Sn2GeSe3 (P3m1) / DFT-PBEsol / unit-cell parameter a 4.108 Å / c-axis length 10.14 Å / theoretical density 6.126 g/cm3 / mean nearest-neighbour (NN) spacing 2.857 Å / d_min(Ge–first shell) 2.772 Å / maximum first-shell bond length around germanium 2.874 Å
HfAuIn (F-43m) / MS0 / volume per atom 21.6 A^3/atom